{"compound": "gaseous Mo(vtms)(CO)5⁺", "system": "doublet, cation of: pentacarbonyl(vinyltrimethylsilane)molybdenum", "method": "ωB97X-D3(BJ)", "lowest Hirshfeld spin population on one carbonyl ligand": 0.00, "highest Hirshfeld spin population on one carbonyl ligand": 0.10}